Simulation summary

Formula; System; Method; Lowest Wiberg bond order from Sn to the ligand's O; Highest Wiberg bond order from Sn to the ligand's O; WBI_min(Sn–OH); WBI_max(Sn–OH); Smallest Sn–O(water) Wiberg bond index (WBI); Greatest Sn–Ow Wiberg index among the water ligands
aqueous-phase [Sn(HO2)2(OH)2(H2O)2]; "octahedral, singlet, ligand bound by 2 O, protonated at O ×2; ligand, in any protonation state: peroxide"; ωB97M-V/SMD//B3LYP-D4 with no outer waters; 0.51; 0.52; 0.63; 0.64; 0.28; 0.30